{"formula": "silicon", "case": "iron–zinc defect pair (Feᵢ–Zn_Si), charge -1, spin 3/2, about C3v symmetry, nucleus: Si with 4 Si at 2.35 to 2.39 Å and 1 Fe at 2.80 Å, 2.8 Å from the atom with the most spin, mean of 3 alike", "xc": "HSE", "remark": "the isotropic part lacks core polarization", "²⁹Si isotropic hyperfine coupling constant [MHz]": -6.50, "axial component b of the ²⁹Si hyperfine tensor (A∥ = a + 2b) [MHz]": 0.85}
{"formula": "4H-silicon carbide", "sg": "P6₃mc", "case": "tungsten at an interstitial site (Wᵢ), 4H polytype, charge +1, spin 1/2, about C3v symmetry, nucleus: Si with 4 C at 1.88 to 1.89 Å, 3.67 Å from the atom with the most spin, mean of 3 alike", "xc": "PBEsol on HSE06 geometries", "remark": "the isotropic part lacks core polarization", "²⁹Si isotropic hyperfine coupling constant [MHz]": -14.6, "axial component b of the ²⁹Si hyperfine tensor (A∥ = a + 2b) [MHz]": -1.21}
{"formula": "alpha-quartz silica", "sg": "P3₂21", "case": "vacancy–tin defect pair (VO–SnSi), charge +1, spin 1/2, about C1 symmetry, nucleus: Si with 4 O at 1.58 to 1.81 Å, part of the defect, 4.13 Å from the atom with the most spin", "xc": "DD-PBE0 on HSE06 geometries", "remark": "this charge is never the stable one; the isotropic part lacks core polarization", "²⁹Si isotropic hyperfine coupling constant [MHz]": 0.56, "axial component b of the ²⁹Si hyperfine tensor (A∥ = a + 2b) [MHz]": -0.31}
{"formula": "β-silicon nitride", "case": "hydrogen–aluminum defect pair (Hᵢ–Al_Si), charge -1, spin 1/2, about Cs symmetry, nucleus: Si with 4 N at 1.73 to 1.74 Å, 2.71 Å from the atom with the most spin", "xc": "PBEsol on HSE06 geometries", "remark": "this charge is never the stable one; the isotropic part lacks core polarization", "²⁹Si isotropic hyperfine coupling constant [MHz]": -1.68, "axial component b of the ²⁹Si hyperfine tensor (A∥ = a + 2b) [MHz]": -0.46}